DFT results

formula & system & functional & remark & energy barrier for polarization reversal [meV per formula unit] & energy difference between the reversed and initial states at fixed dopant positions [meV per formula unit] & spontaneous polarization P_s (half the switched charge along c) [μC cm⁻²] \\
\hline
HfO2:Sc (Pca2₁, 6.25% cation-site substitution, 1.56% of O sites vacant for charge balance) & (001) film at -3% biaxial strain, one quasi-random Hf30Sc2O63 cell, uniform polarization reversal with oxygen crossing the cation planes, through Pbcm & LDA & not checked against measurements & 121.6 & 1.6 & 67.1 \\